Computed values

Crystal	Symmetry	Case	Method	Result
α-aluminum oxide	-	complex formed by magnesium incorporated on the aluminum sublattice and nitrogen incorporated on the oxygen sublattice, charge +1, spin 1/2, about C1 symmetry, nucleus: Al with 6 O at 1.83 to 1.98 Å, 2.84 Å from the atom with the most spin	HSE06	quadrupole coupling eQVzz/h of ²⁷Al 4.94 MHz; field-gradient asymmetry η 0.60; net spin on the atom (in its Voronoi cell) 0.009 electrons; net s spin on the atom (in its PAW sphere) 0.002 electrons; net p spin on the atom (in its PAW sphere) 0.004 electrons; net d spin on the atom (in its PAW sphere) 0.002 electrons
wurtzite aluminum nitride	No. 186	complex formed by lithium incorporated on the aluminum sublattice and sulfur incorporated on the nitrogen sublattice, charge +1, spin 1, about Cs symmetry, nucleus: Al with 4 N at 1.88 to 1.90 Å, 4.62 Å from the atom with the most spin, mean of 2 alike	PBEsol on HSE06 geometries	quadrupole coupling eQVzz/h of ²⁷Al -1.88 MHz; net spin on the atom (in its Voronoi cell) 0.003 electrons